Compound  Symmetry  Method  Result
HfNiPd  I4mm  r2SCAN meta-GGA  unscreened plasma energy of the conduction electrons 4.72 eV; minimum principal-axis bare plasma energy ħω_p,min 3.57 eV; lowest plasmon energy 11.55 eV; solar absorptance of an opaque sample 50 %; luminous transmittance of a 10 nm thick film 39 %; width of the hyperbolic frequency range 0.00 eV
Nb3V3B4  Amm2  r2SCAN meta-GGA  unscreened plasma energy of the conduction electrons 4.08 eV; minimum principal-axis bare plasma energy ħω_p,min 3.75 eV; lowest plasmon energy 22.54 eV; solar absorptance of an opaque sample 42 %; luminous transmittance of a 10 nm thick film 20 %; width of the hyperbolic frequency range 0.00 eV
Nb6O  C2/m  r2SCAN meta-GGA  unscreened plasma energy of the conduction electrons 3.84 eV; minimum principal-axis bare plasma energy ħω_p,min 3.22 eV; lowest plasmon energy 10.10 eV; negative of the ratio of the real to the imaginary part of the permittivity at 633 nm 0.06; solar absorptance of an opaque sample 38 %; luminous transmittance of a 10 nm thick film 18 %
Zr2GaSi  P21/m  r2SCAN meta-GGA  unscreened plasma energy of the conduction electrons 3.69 eV; minimum principal-axis bare plasma energy ħω_p,min 2.68 eV; lowest plasmon energy 16.85 eV; solar absorptance of an opaque sample 49 %; luminous transmittance of a 10 nm thick film 26 %; width of the hyperbolic frequency range 0.00 eV